DFT results

Within r2SCAN, a Ga atom (bonded to 4 O; to 5 O without the defect; 2.85 Å from the defect) at interstitial H (charge +1; as a hydroxyl; nearest metals Ga at 2.3 Å, Ga at 2.5 Å, In at 2.8 Å, Ga at 2.8 Å and In at 3.3 Å) in amorphous InGaO_x (In/Ga = 1/5) (remark: such values missed their lab check; a learned potential made the glass; includes a lasting rearrangement of the glass) is found to have a ⁷¹Ga C_Q of 27.5 MHz and an asymmetry parameter of the nuclear quadrupole interaction of 0.70.

A Ga atom (bonded to 5 O; to 4 O without the defect; 3.12 Å from the defect) at an O vacancy holding one H (charge +1; as H on metal; the missing O was bonded to 2 Ga and 1 Zn; nearest metals Zn at 1.6 Å, Ga at 1.7 Å, Ga at 3.1 Å, Ga at 3.1 Å and Ga at 3.3 Å) in a-In–Ga–Zn–O with cation ratio In:Ga:Zn = 1:4:1 was studied in LAK on r²SCAN geometries (remark: such values missed their lab check; a learned potential made the glass), where its ⁷¹Ga C_Q equals -11.3 MHz.

Within LAK on r²SCAN geometries, a Ga atom (bonded to 4 O; 3.49 Å from the defect) at interstitial H (charge +1; as a hydroxyl; nearest metals Ga at 2.4 Å, Ga at 2.4 Å, Ga at 2.6 Å, Ga at 2.7 Å and Ga at 3.4 Å) in amorphous Ga2O3 (remark: such values missed their lab check; a learned potential made the glass) is found to have a ⁷¹Ga C_Q of 26.4 MHz.

A Ga atom (bonded to 4 O at 1.82 to 1.91 Å) (the higher in coupling of 2 such) in amorphous Ga-Zn oxide (Ga:Zn = 2:1) (defect-free, quenched sample 8) was studied in r2SCAN (remark: such values missed their lab check; a learned potential made the glass), where its ⁷¹Ga C_Q equals 18.6 MHz and its asymmetry parameter of the nuclear quadrupole interaction equals 0.38.

A Ga atom (bonded to 4 O; 3.41 Å from the defect) at interstitial H (charge +1; as a hydroxyl; nearest metals Zn at 2.6 Å, In at 2.6 Å, In at 2.7 Å, Zn at 2.9 Å and Ga at 3.2 Å) in a-InGaZnO4 (cooling rate 270 K/ps) was studied in HSE06 on r²SCAN geometries (remark: such values missed their lab check; a learned potential made the glass; includes a lasting rearrangement of the glass), where its ⁷¹Ga C_Q equals 12.4 MHz.

A Ga atom (bonded to 4 O; to 5 O without the defect; 2.33 Å from the defect) at an O vacancy (charge +2; the missing O was bonded to 3 Ga; nearest metals Ga at 2.2 Å, Ga at 2.3 Å, Ga at 2.4 Å, Ga at 2.9 Å and Ga at 3.3 Å) in amorphous Ga-Zn oxide (Ga:Zn = 5:1) was studied in LAK on r²SCAN geometries (remark: such values missed their lab check; a learned potential made the glass), where its ⁷¹Ga C_Q equals 12.4 MHz.

A Ga atom (bonded to 4 O at 1.80 to 2.02 Å) in a-In–Ga–Zn–O with cation ratio In:Ga:Zn = 2:3:1 (defect-free, quenched sample 6) was studied in r2SCAN (remark: such values missed their lab check; a learned potential made the glass), where its ⁷¹Ga C_Q equals 34.7 MHz and its asymmetry parameter of the nuclear quadrupole interaction equals 0.42.

A Ga atom (bonded to 4 O; 3.19 Å from the defect) at an O vacancy holding one H (charge +1; as H on metal; the missing O was bonded to 2 Ga and 1 Zn; nearest metals Ga at 1.8 Å, Zn at 2.1 Å, Ga at 2.8 Å, Zn at 2.9 Å and Ga at 3.2 Å) in amorphous GaZnO_x (Ga/Zn = 1/1) was studied in LAK on r²SCAN geometries (remark: such values missed their lab check; a learned potential made the glass), where its ⁷¹Ga C_Q equals 14.2 MHz.